Simulation summary

compound; symmetry; system; experiment; functional; remark; γ_surf [J/m2]
C14 CaMg2(10-10) slab; -; d_slab = 5.4 Å; -; DFT-PBEsol; -; 0.70
orthorhombic TaWSi4(010) slab; Cmmm; d_slab = 8.0 Å; -; r²SCAN+SOC; doubtful: it includes the strain energy of another functional's geometry; 2.27
hexagonal ZrS (zirconium monosulfide); P63/mmc; (10-10) face, d_slab = 11.6 Å; -; DFT-r2SCAN; -; 1.18
orthorhombic PtNiGeSi(100) slab; Pmn21; d_slab = 7.0 Å; -; DFT-PBE; doubtful: it includes the strain energy of another functional's geometry; 1.37
ZnSiSb2; R3m; (11-20) surface, 4.3 Å film; -; PET-OMat-S (machine-learned potential); -; 0.35
fcc indium metal(110) slab; -; d_slab = 11.8 Å; In (I4/mmm): mean surface energy = 0.63 J/m² (generally measured just below the melting point); PET-OMAD-S (machine-learned potential); -; 0.48
cubic Co3Au(111) slab; Pm-3m; d_slab = 6.3 Å; -; EAM (force field); -; 1.59
hexagonal LiCdSn(11-20) slab; P63/mmc; d_slab = 7.2 Å; -; PET-MAD-S 1.6 (machine-learned potential); -; 0.56